A15 V3Pd (Pm-3n) was studied in r²SCAN+SOC, where its electronic DOS in a window of about ±0.4 eV centered on the Fermi energy equals 1.268 states/eV per atom.

Within HSE03, MgY3N (Pm-3m) is found to have an electronic DOS in a window of about ±0.4 eV centered on the Fermi energy of 0.748 states/eV per atom.

NbMo₂Ir (Ama2, No. 40) was studied in HISS, where its electronic DOS in a window of about ±0.4 eV centered on the Fermi energy equals 0.697 states/eV per atom.

A Br substitutional on Se in Y₈SiTe₃Se₃ (R3̄m, No. 166) (substituted fraction x = 1/6) was studied in HSE06, where its electronic DOS in a window of about ±0.4 eV centered on the Fermi energy equals 0.363 states/eV per atom.

A neutral Mo-on-Ta antisite (site 2 of 2) in Ta₃Mo₅ (Cmmm, No. 65) (32 atoms/cell) was studied in PBEsol, where its electronic DOS in a window of about ±0.4 eV centered on the Fermi energy equals 0.541 states/eV per atom.

A Cl substitutional on Se in Pd₅ZnSe (P4/mmm, No. 123) (substituted fraction x = 1/4) was studied in r2SCAN, where its electronic DOS in a window of about ±0.4 eV centered on the Fermi energy equals 0.419 states/eV per atom.

Ag2ZnF5 (Cmcm) was studied in HSE06, where its electronic DOS in a window of about ±0.4 eV centered on the Fermi energy equals 0.327 states/eV per atom.

Within PBEsol, a neutral Cr vacancy in CrRh2Sn (I4/mmm) (32-atom cell) (remark: doubtful: the average over energy may be far from the value at the Fermi level itself, and can even change the other way) is found to have an electronic DOS in a window of about ±0.4 eV centered on the Fermi energy of 0.693 states/eV per atom.